First-principles data

Crystal; Space group; Functional; Result
monoclinic C8H4N16O2; P21/c; r2SCAN+rVV10; formation energy per atom 0.3 eV atom⁻¹
rhombohedral MgSc4Zn3; R-3m; r2SCAN meta-GGA; worst-axis ρ0λ 17.3 ×10⁻¹⁶ Ω m²
tetragonal palladium(II) sulfide; P42/mmc; r2SCAN meta-GGA; shortest Pd–S distance 2.33 Å
Ti2MoGe; P4/mmm; r2SCAN meta-GGA; worst-axis ρ0λ 19.0 ×10⁻¹⁶ Ω m²
monoclinic HO2Tl3; C2/m; r2SCAN+rVV10; formation energy per atom -0.7 eV atom⁻¹
rhombohedral Cu4S16Zr7; R3m; r2SCAN meta-GGA; r2SCAN Eg w/o SOC 0.46 eV
hexagonal GePd2; P-62m; r2SCAN meta-GGA; bulk elastic modulus 168 GPa
orthorhombic Au4Ti11Zn9; Cmmm; r2SCAN meta-GGA; "saturation magnetic polarisation Js 0.053 T; spin polarization at EF 12 %"
Mo5Cr; Cmmm; r2SCAN meta-GGA; "wavelength of the dip in reflectivity 400 nm; reflectivity at the dip 57 %"
hexagonal Fr2O6S2; P63mc; r2SCAN meta-GGA; "shortest S–O distance 1.46 Å; shortest Fr–O distance 3.25 Å"
ZrPtGa; P-62c; r2SCAN meta-GGA; "Fermi-level DOS projected onto Zr 4d orbitals (per eV per Zr atom) 0.61; Fermi-level DOS projected onto Pt 5d orbitals (per eV per Pt atom) 0.16; Fermi-level DOS projected onto Ga 4s orbitals (per eV per Ga atom) 0.017; Fermi-level DOS projected onto Ga 4p orbitals (per eV per Ga atom) 0.18"
rhombohedral Cl8MnNa3Tl3; R-3m; r2SCAN+U+rVV10 shifted to the HSE06 gap; "n(E ⊥ c) at 589 nm 1.84; c-axis refractive index at 589 nm 1.92"
tetragonal Cl5Cs2FGe; I4mm; r2SCAN+rVV10; formation energy per atom -1.9 eV atom⁻¹
tetragonal Am2GeMoO8; I-4; r2SCAN shifted to the HSE06 gap; "n(E ⊥ c) at 589 nm 2.36; c-axis refractive index at 589 nm 2.31"
tetragonal AgHoTe2; P-421m; r2SCAN+rVV10; "n(Ag 4d) per atom summed over filled states 9.9; centre of gravity of the occupied Ag 4d states with respect to the top of the valence band -4.15 eV; n(Ho 5d) per atom summed over filled states 2.0; n(Te 5s) per atom summed over filled states 1.7; centre of gravity of the occupied Te 5s states with respect to the top of the valence band -11.13 eV; n(Te 5p) per atom summed over filled states 4.6"
monoclinic In2N3Sr10; C2/m; r2SCAN+rVV10; "average Bader charge of Sr 1.16 e; average Bader charge of In -2.74 e; average Bader charge of N -2.05 e"
Ba3Mn2ScO9; P-3m1; r2SCAN+U; "average volume of barium atoms by Bader partitioning 20.3 Å³; average volume of manganese atoms by Bader partitioning 6.8 Å³; average volume of scandium atoms by Bader partitioning 8.3 Å³; average volume of oxygen atoms by Bader partitioning 12.1 Å³"
K2Na(O2)4; P-1; r2SCAN meta-GGA; saturation magnetic polarisation Js 0.34 T
triclinic FFrHO3P; P-1; r2SCAN meta-GGA; electron band mass 0.45 mₑ
MgNi2RuC; P4/mmm; r2SCAN meta-GGA; computed band gap 0.0 eV
rhombohedral Bi2S4Sn; R-3m; r2SCAN+rVV10; VB1–VB2 splitting 1.00 eV
orthorhombic P4PtSr3; Immm; r2SCAN meta-GGA; "real part ε1 of the complex permittivity for 633 nm light 9.0; imaginary permittivity ε″ at 633 nm 15"
BaCaPd2; R-3m; r2SCAN meta-GGA; "average volume of barium atoms by Bader partitioning 29.6 Å³; average volume of calcium atoms by Bader partitioning 14.9 Å³; average volume of palladium atoms by Bader partitioning 33.4 Å³"
tetragonal Cs2F6KLu; I4/m; r2SCAN meta-GGA; electron band mass 0.48 mₑ